Simulation summary

B$_5$N$_4$P (Imm2, #44) by HSE06 => calculated minimum direct energy gap 1.419 eV
C$_3$Te$_8$ (P$\bar{1}$, #2), external pressure of 1 GPa by HSE06+D3 => calculated minimum direct energy gap 0.925 eV
Ba$_2$Sc$_2$O$_5$ (P4/mmm, #123) by HSE06 => calculated minimum direct energy gap 2.985 eV
Hf2NbVO8F2 (Cm), at 4 GPa by r2SCANh => calculated minimum direct energy gap 4.393 eV
Pt$_5$PdS$_{12}$ (C2/m, #12), +1.6% strain along the [100] axis, no transverse cell relaxation by CAM-B3LYP => calculated minimum direct energy gap 3.767 eV
ScInAl$_2$N$_4$ (P3m1, #156), -2% [0001] uniaxial strain by PBE0 => calculated minimum direct energy gap 3.703 eV
CO2 (Cmce) by optB88-vdW => calculated minimum direct energy gap 7.047 eV
cubic Hf$_3$N$_4$, under biaxial strain of -3% in the (110) plane by DD-r2SCANH+SOC => calculated minimum direct energy gap 1.819 eV; vs lab value: unstrained Hf3N4 (cubic (c-Hf3N4), I-43d): band gap = 1.8 eV
MgGeZn$_4$O$_6$ (P3, #143), lattice parameters set to MgCdZn$_4$O$_6$ values by HSE06 (remark: doubtful: a control may not isolate what it is meant to, or may not be quite as described) => calculated minimum direct energy gap 2.740 eV
Ba$_3$SiS$_4$O (R3m, #160), external pressure of 1.5 GPa by r2SCAN+SOC => calculated minimum direct energy gap 3.270 eV
LaClAt$_2$ (R3m, #160), under biaxial strain of +2% in the (0001) plane by N12-SX => calculated minimum direct energy gap 2.925 eV, hole effective mass m$_h$* harmonically averaged over directions 0.522 m_e
Sr$_2$Ca$_2$Bi$_2$Se (I4/mmm, #139), external pressure of 1 GPa by EV93 => calculated minimum direct energy gap 0.725 eV
Ca$_3$Sc$_3$Sn$_2$TaO$_{14}$ (P321, #150) by SCAN+rVV10 => calculated minimum direct energy gap 3.496 eV
C$_4$H$_8$N$_2$O$_2$S (P$\bar{1}$, #2) by GW (G0W0@r2SCAN) => calculated minimum direct energy gap 5.126 eV
Bi$_2$Sb$_4$SeTe$_8$ (P3m1, #156) by r2SCAN+D3(BJ) => calculated minimum direct energy gap 0.303 eV
Sn3Ge2SiN8 (R3m), +0.5% uniaxial strain along [1-100] by PBEsol => calculated minimum direct energy gap 0.649 eV